| Formula | System | Method | Remark | E_act relative to an intermediate state [eV] | Transition-state energy relative to the separated reactants [eV] | Activation energy of the reverse reaction, measured from an intermediate [eV] | max_(i<j) (Ej − Ei) along the reaction path [eV] |
|---|---|---|---|---|---|---|---|
| amorphous SiO2 with 4.1 F per nm² | etch step (*O)2SiF2 + F(g) → (*O)SiF3 + *O• (F• breaking the Si-O back bond, from the Si side), at a site where one Si atom starts bonded to F at 1.56, F at 1.58, O at 1.60, O at 1.61 Å, 1.45 nm² cell | RPBE//r2SCAN+rVV10 | r2SCAN+rVV10 missed its lab check on barriers; one patch of a glass that a learned potential made; one site of one small amorphous model; semilocal DFT tends to lower or remove radicals' barriers; the surface is metastable, as it has a lower form | 0.19 | -0.21 | 0.29 | 0.19 |